## Au1 Hf2 Ni1 (Amm2, No. 38)
MS0 results
mean density of states in a window of roughly ±0.2 eV centred on EF: 0.825 states/eV per atom
average electron speed at the Fermi level: 2.797 10⁵ m/s

## Mo1 Si2 V3 (Cmmm, No. 65), fixed Ti3MoSi2 cell
HSE06 results
mean density of states in a window of roughly ±0.2 eV centred on EF: 0.600 states/eV per atom